Calculated properties

Ba2Zn2SiPb in No. 38; r2SCAN meta-GGA (remark: doubtful: the k-mesh, or the interpolation on it, may be too coarse); a-axis lattice constant: 9.964 Å
Nb5VMo2 in No. 5; r2SCAN meta-GGA; a-axis lattice constant: 5.540 Å; unit-cell parameter b: 9.209 Å; c: 5.593 Å; calculated density: 8.738 g cm⁻³; mean nearest-neighbour (NN) spacing: 2.730 Å; angle β between the conventional lattice vectors a and c: 109.6 degrees
ZnGePAs in No. 8; r2SCAN meta-GGA; a-axis lattice constant: 6.800 Å; unit-cell parameter b: 3.928 Å; c: 6.796 Å; calculated density: 4.733 g cm⁻³; mean nearest-neighbour (NN) spacing: 2.342 Å; average distance between As and its 4 nearest neighbours: 2.522 Å
CsLiMgO2 in No. 12; HSE06 hybrid DFT; a-axis lattice constant: 10.91 Å; unit-cell parameter b: 3.478 Å; c: 8.910 Å; calculated density: 4.231 g cm⁻³; mean nearest-neighbour (NN) spacing: 2.187 Å; angle β between the conventional lattice vectors a and c: 114.4 degrees